DFT results

TiNbAu [P-3m1] was studied in PBEsol (remark: without LO-TO splitting), where its top optical phonon equals 277 cm-1. Within HISS, ordered Cd0.5Zn0.5Se0.25S0.75 [C2, No. 5] (remark: without LO-TO splitting) is found to have a top optical phonon of 314 cm-1. Within r²SCAN+rVV10, CoNi2Ga intermetallic [P4/mmm, No. 123] is found to have a volume of 11.2 Å³/atom. Within PBEsol, In2Al [I4/mcm] (remark: without LO-TO splitting) is found to have a top optical phonon of 353 cm-1. Within mBEEF, the rubidium tin antimonide RbSnSb [R3m, No. 160] is found to have a mean electron mass of 0.09 m_e. Within MACE-MPA-0 (machine-learned potential), Mn2Fe3 [C2/m] is found to have a volume of 11.0 Å³/atom. Within HSE06, SrY2Te4 [P2/m] is found to have a mean electron mass of 0.37 m_e. Within r²SCAN, GaSi2Ge [R3m, No. 160] is found to have a density of states within about 0.2 eV of the Fermi level of 0.361 states/eV per atom, a mean Fermi velocity of 10.87 10⁵ m/s, a Drude plasma energy (mean over directions) of 9.055 eV, a Drude plasma energy (in the basal plane) of 7.643 eV, a Drude plasma energy (along c) of 11.36 eV and a resistivity times mean free path, ρλ (mean over directions) of 7.766 10⁻¹⁶ Ω m².